First-principles data

With B3LYP-D4/C-PCM with 12 explicit outer waters, we obtain for aqueous-phase [Sc(H₂PO₄)(H₂O)₅]2+ (octahedral, singlet, ligand bound by 1 phosphoryl O, protonated at phosphoryl O ×2; ligand, in any protonation state: phosphate) a mean bond length from Sc to the ligand's phosphoryl O of 2.009 Å, a mean bond length from Sc to water of 2.147 Å, a number of hydrogen bonds donated to the outer waters of 11 and a number of hydrogen bonds accepted from the outer waters of 4.